Computed values

According to r2SCAN meta-GGA, CuNiF6 (space group P-1, no. 2) (element: Li) has a calculated Eg after Li filling of 0.61 eV.
According to r²SCAN+U, zircon-type yttrium chromate(V) has a calculated Eg after Li filling of 0.26 eV.